Computed values

Crystal, Space group, System, Theory, Remark, Result
monoclinic HfO2, P2_1/c, "hydrogen interstitial next to a nitrogen interstitial, charge +2, C1 symmetry, atom: the defect's H, with 1 N and 2 Hf as neighbours", r2SCAN meta-GGA, the structure may be metastable in r2SCAN, highest single-atom vibrational wavenumber with all other atoms frozen 3133 1/cm; second-highest vibrational wavenumber from the single-atom partial Hessian (all other atoms frozen) 1352 1/cm; Einstein wavenumber along the softest principal axis (all other atoms fixed) 1270 1/cm
Ta3AlC2, P63/mmc, r2SCAN structure, HSE06 + Boltzmann transport with a constant mean free path, "not checked against measurements; this method found a gap on its coarse mesh, which may be false", "Δρ⊥/ρ0 (orbital, averaged over three axes, Bλ = 100 T·nm) 8.6 %; Δρ⊥/ρ0 (orbital, averaged over three axes, Bλ = 1000 T·nm) 290 %; ordinary (orbital) longitudinal magnetoresistance averaged over three axes at a field–mean-free-path product of 100 T nm 2.3 %; ordinary (orbital) longitudinal magnetoresistance averaged over three axes at a field–mean-free-path product of 1000 T nm 20 %"
the gas-phase protolysis TiBr4 + H2O2 → Ti(OOH)Br3 + HBr, -, -, transition-state theory with Eckart tunneling on PBE0-D3(BJ)//ωB97X-D3(BJ), the same calculation in ωB97M-V missed its lab check on rates, log10 of the bimolecular rate constant in cm³/(molecule·s) at 100 °C (high-pressure limit) -16.6; log10 of the bimolecular rate constant in cm³/(molecule·s) at 200 °C (high-pressure limit) -16.1; log10 of the bimolecular rate constant in cm³/(molecule·s) at 300 °C (high-pressure limit) -15.7; log10 of the bimolecular rate constant in cm³/(molecule·s) at 400 °C (high-pressure limit) -15.4
amorphous indium zinc oxide with an atomic In:Zn ratio of 1:3, -, "O atom (bonded to 1 In and 3 Zn; 3.45 Å from the defect) at interstitial H (charge +1; as a hydroxyl; nearest metals Zn at 2.5 Å, Zn at 2.5 Å, Zn at 2.6 Å, Zn at 2.6 Å and Zn at 2.6 Å)", HSE06 on r2SCAN geometries, such values missed their lab check; a learned potential made the glass; includes a lasting rearrangement of the glass, ¹⁷O QCC (C_Q) 1.83 MHz
the reaction Mo((CH3)3CN)2(N(CH3)2)2* → Mo((CH3)3CN)(N(CH3)2)2* + (CH3)3CN* on Mo(110) precovered with 9.1 NH per nm², -, 1.75 nm² cell, rev-vdW-DF2, "this method missed its lab check on clean surfaces' barriers; the layer rearranges into a higher form than its reference, and a lower one may exist", transition-state energy relative to the gas-phase reactant 0.32 eV
rutile GeO2, P42/mnm, "Cl on O's site, charge +1, no free-carrier scattering, 1e20 defects/cm³, averaged over directions", r2SCAN + T-matrix and Boltzmann transport, "this method missed its lab check on dopants that give free carriers; the defect's scattering is probably a little low; rough, as an atom is too loosely held to be harmonic", relative lowering of the 300 K lattice thermal conductivity 20 %; additional thermal resistivity at 300 K 4.7 m K/kW
"aqueous conversion of [Bi(NH2OH)(H2O)7]³⁺ (dodecahedral, singlet, ligand bound by 1 O on N, protonated at amine N) to [Bi(NH2OH)(H2O)8]³⁺ (tricapped trigonal prismatic, singlet, ligand bound by 1 amine N, protonated at O on N)", -, "balanced by liquid water; ligand, in any protonation state: hydroxylamine", PBE0-D3(BJ)/SMD//B3LYP-D4 with no outer waters, not checked against measurements, standard Gibbs free energy change at 25 °C 26.2 kJ/mol
*CH3CH2CH2C → *CH3CH2CHC + *H over Ru(10-15), -, -, rev-vdW-DF2, this method missed its lab check, forward activation barrier from the adsorbed reactant 0.43 eV
surface reaction MoF6(ads) + SiH3(ads) → MoF5(ads) + SiH3F(ads) on Si-terminated tetragonal MoSi2(112), -, -, RPBE//rev-vdW-DF2, this method puts whole depositions too far uphill, ΔE_rxn (species adsorbed separately) 0.28 eV
bare α-Al2O3(0001), -, "etch step Br2(g) → Br (on 1 Al) + Br (on 1 O) (Br2 breaking its Br-Br bond), 1.37 nm² cell", HSE06-D3(BJ)//r2SCAN+rVV10, -, "computed E_gap (thin slab, incl. surface states, before reaction) 6.16 eV; E_HOMO − E_vac of the slab before reaction -7.44 eV; pre-reaction lowest unoccupied energy level of the slab with respect to vacuum -1.28 eV; computed HOMO–LUMO gap of the thin slab with the reaction products adsorbed, including surface states 3.27 eV"
V atom occupying the Zr lattice site in an unsupported 1T-ZrS2 monolayer, -, -, r2SCAN+rVV10 + SOC, such values missed their lab check, transition level ε(+2/0) measured from the VBM -0.19 eV; transition level ε(+2/0) measured down from the CBM 1.68 eV; ε(+2/0) vs. vacuum -6.95 eV
an isolated pair of neutral Ti and Pt atoms, -, "lowest electronic state found, spin-unrestricted", scalar-relativistic r2SCAN, -, spin-squared expectation value ⟨S²⟩ at 0.7 Å 2.02; spin-squared expectation value ⟨S²⟩ at 0.8 Å 2.02; spin-squared expectation value ⟨S²⟩ at 0.9 Å 2.02; spin-squared expectation value ⟨S²⟩ at 1 Å 2.02; spin-squared expectation value ⟨S²⟩ at 1.1 Å 2.02; spin-squared expectation value ⟨S²⟩ at 1.2 Å 2.02
α-cristobalite SiO2(101) with 4.9 single silanols per nm², -, "Al atom (in C2H8AlHfO3; bonded to 2 O and 2 C) of the adsorbed product of the step Hf-O-H* + AlMe3 → Hf-O-AlMe2* + CH4 (earlier: HfCl4 binds at O-H and loses Cl as HCl, then H2O replaces the grafted group's Cl with OH, releasing HCl (three times)), coverage 0.61 per nm²", r2SCAN ΔSCF on r2SCAN+rVV10 geometries, "its lab check passed, but had no case like this; its calibration, in a metal, may not carry over; the product may have lower forms", binding energy Eb of the aluminum 2p3/2 level with respect to the vacuum level of the surface without adsorbates (calibrated to one measured line) 78.83 eV
Si-Si oxidation in the SiH2(SiH3)-SiH3 silicon cluster model by HOCl(aq), -, "+3 explicit H2O, 1 M etchant, 1-step oxidation", LC-ωPBE-D3(BJ)/SMD//B3LYP-D4, this method missed its lab check; the change with temperature is unreliable, "log₁₀(k_TST/s⁻¹) per bond (80 °C, [etchant] = 1 M) -8.1"
an isolated pair of neutral Zn and Tc atoms, -, "lowest electronic state found, the interaction energy over the bare nuclei's repulsion", scalar-relativistic r2SCAN, not checked against measurements, screening function Φ(R = 0.7 Å) 0.0220; screening function Φ(R = 0.8 Å) 0.0147; screening function Φ(R = 0.9 Å) 0.0102
"amorphous Si2N2O with surface coverages of 1.7 nm⁻² for NH2, 3.4 nm⁻² for OH and 3.4 nm⁻² for NH", -, "reaction Ru(tmm)(CO)3 → Ru(tmm)(CO)2* + CO (Ru(tmm)(CO)3 = tricarbonyl(trimethylenemethane)ruthenium) at a full inhibitor layer of (dimethylamino)trimethylsilane (bound by SiMe3(NMe2) + H* → SiC3H9* + C2H7N; 2.5 per nm²), less one molecule per cell,, 1.18 nm² slab cell, gas phase at 10 Pa", transition-state theory on r2SCAN+rVV10, not checked against measurements; its edge-sharing tetrahedra may be unusually reactive; one patch of a glass that a learned potential made; the slab has a lower form; with estimated vibrations, Arrhenius activation energy of the reaction from the adsorbed state at 250 °C 1.89 eV; log10 of the prefactor of the reaction from the adsorbed state in s⁻¹ at 250 °C 13.7; log10 of the rate constant from the adsorbed state in s⁻¹ at 250 °C -4.5; log10 of the back-reaction rate constant in s⁻¹ at 250 °C 7.2; Arrhenius activation energy for desorption of the gaseous product at 250 °C 0.26 eV; log10(ν_des / s⁻¹) of the gaseous product at 250 °C 13.4
NaCl-type MgO with 2 Be substituted for Mg per 16 formula units, -, "one quasi-random cell, (001) film clamped to the lattice of TiN, space group P1, pseudocubic axes a ≤ b, single domain at 0 K and fixed strain", DFT-LDA, "not checked against measurements; r2SCAN+rVV10 misses the rise in permittivity seen in real (Be,Mg)O films", "large-signal εr (E ⊥ film plane, ±1 MV/cm) 9.05; out-of-plane induced polarization at 1 MV/cm 0.71 μC/cm²; energy-storage density W at 1 MV/cm normal to the film 0.36 J/cm³"
Si–Cl bond cleavage by HF2⁻ in aqueous solution in the Si(OSiH3)2(OH)-Cl cluster model of SiO2 with residual Cl, -, "1 M etchant, +3 explicit H2O, direct reaction, no adduct formed", LC-ωPBE-D3(BJ)/SMD//B3LYP-D4, this method missed its lab check, "free energy of the pre-reaction complex with respect to the isolated reactants at 25 °C 23.0 kJ/mol; G(TS) − G(separated reactants) at 25 °C for forming Si-F and breaking Si-Cl 46.3 kJ/mol; G_rel of the product complex (25 °C, reference: infinitely separated reactants) -37.2 kJ/mol"
gas-phase reaction [ZrF4]2 → 2 ZrF4, -, -, PBE0-D3(BJ), not checked against measurements, "enthalpy change of dissociation at 298 K 83.0 kJ/mol; reaction entropy ΔSr (298 K, 1 bar) 147 J/(mol K)"
reaction cyclo[CH(SiCl)CHCHCHCH]* → cyclo[CH(Si)CHCHCHCH]* + Cl* on Si-terminated ZrSi2(021) (axes c < a < b), -, -, rev-vdW-DF2, not checked against measurements, ΔE_rxn (species adsorbed separately) -0.80 eV
"hydroxyl-terminated β-Ga2O3(010), 5.8 terminal OH and 5.8 bridging OH per nm²", -, "reaction O-GaMe2* → O-Ga(CH2)* + CH4 (hydrogen transfer between ligands; following O-H* + GaMe3 → O-GaMe2* + CH4; the grafted Ga is bonded to one O and one OH of the surface), surface cell area 1.37 nm²", rev-vdW-DF2//r2SCAN+rVV10, not checked against measurements; other bonds change too, "overall reaction energy, products separated 0.03 eV; ΔE(ads. products), pre-desorption reaction energy -0.07 eV; desorption energy of the gaseous product 0.10 eV"
AlH(CH3)2Cl* + CoCl* → Al(CH3)2Cl* + CoHCl* step on the (110) surface of CoAl with mixed Al/Co termination, -, -, r2SCAN+rVV10//rev-vdW-DF2, "the same calculation in rev-vdW-DF2 missed its lab check; the energy of spin polarization is rev-vdW-DF2's; the program warned about an electronic state; may be too high, as its change with spin is borrowed; the path may rise further; only an estimate, as no saddle converged; the slab's lower magnetic state isn't used", ΔE‡ from the separately adsorbed reactants 0.65 eV
"H3PO4-assisted Si(OH)3-NHSiH3 + H2O reaction (aqueous Si–N cleavage, silicon nitride cluster model)", -, "1 M etchant, 3 more waters treated explicitly, associative channel", ωB97M-V/SMD//B3LYP-D4, this method missed its lab check; ωB97M-V's Si-N barriers are far below those from measured etch rates, "Gibbs energy of activation at 25 °C taken as the largest increase from the reactants or any preceding minimum 40.7 kJ/mol; log₁₀(k_TST/s⁻¹) per bond (25 °C, [etchant] = 1 M) 5.7; common logarithm of the per-bond second-order rate constant k2 in L mol⁻¹ s⁻¹ (Eyring theory, 25 °C, infinite dilution) 5.7"
interstitial O in amorphous In-Ga-Zn oxide (In:Ga:Zn = 2:3:1), -, "at a site where it rests at charge 0 as a peroxide ion, with O bonded to Ga at 1.93 Å, Ga at 1.96 Å, and O bonded to Ga at 2.00 Å, Ga at 2.07 Å", DD-PBE0, "a learned potential made the glass; not checked against measurements, and a related check on crystals missed; a single hole may be bound too weakly; one site in one model; includes a lasting rearrangement of the glass", transition level ε(0/−1) measured down from the CBM 0.73 eV; transition level ε(−1/−2) measured down from the CBM 1.85 eV; transition level ε(0/−1) measured from the VBM 2.95 eV; transition level ε(−1/−2) measured from the VBM 1.84 eV